Calculated properties

ScZr4N (space group P-1), v_Zr^{0} center (14-fold site), supercell size: 36 atoms | r2SCAN | avg. 1NN radial relaxation around the defect (+ outward, − inward) 0.035 Å | largest displacement of a host atom 0.140 Å
BaMg2FeH8 (space group P-3m1), neutral H vacancy (1-fold site), 36-atom cell | HSE06 | avg. 1NN radial relaxation around the defect (+ outward, − inward) 0.002 Å | largest displacement of a host atom 0.107 Å